First-principles data

- Ta₂Te₃ [C2/m, monoclinic], (201̄)-oriented surface: vdW-DF-cx WF 4.73 eV
- Ag2BeSnTe4 [I-4], carriers: holes: HSE06 with spin-orbit coupling where it matters, at 300 K HSE06 hole DOS mass 0.53 m_e
- olivine MgFeSiO₄: r2SCAN+U E_f -2.68 eV/atom
- CuTl₂As [R3m, rhombohedral]: DFT-r2SCAN cell volume per atom 26.3 Å³ per atom
- AgIn₃As₂Te₂ [P4̄m2, tetragonal]: HSE06+D3 E_f -0.28 eV/atom
- Li₂Pd [P6/mmm, hexagonal]: DFT-r2SCAN density 4.82 g/cc, energy above the convex hull of competing phases -23 meV/atom, E_coh 2.76 eV/atom, density of states at the Fermi energy 0.23 per eV per atom
- Ag₂SiSe₃ [Cmc2₁, orthorhombic], cobalt atom occupying a silicon lattice site: r2SCAN+rVV10, against HSE06's band edges defect acceptor level above the valence band edge 0.44 eV, deepest defect transition level, from the nearer of the VBM and CBM 0.44 eV
- Zn₂GaO₂N [P6₃mc, hexagonal]: r2SCAN+rVV10 net magnetization 0.00 Bohr magnetons per atom
- ZrTiAs [I4/mmm, tetragonal], (114)-oriented surface: DFT-r2SCAN WF 3.54 eV
- Pd, (111)-oriented surface: BEEF-vdW, on RPBE's structures BEEF-vdW hydrogen adsorption energy E_ads -0.50 eV, BEEF-vdW sulfur adsorption energy E_ads -1.68 eV, hydrogen adsorption energy minus sulfur adsorption energy with the BEEF-vdW functional 1.18 eV
- KPt₄Ga₄ [I422, tetragonal]: DFT-r2SCAN density 10.21 g/cc, energy above the convex hull of competing phases 84 meV/atom, E_coh 4.45 eV/atom, density of states at the Fermi energy 0.41 per eV per atom
- AgGaTeS [Cc, monoclinic]: r2SCAN+rVV10 minimum site-exchange energy of two unlike atoms 1.36 eV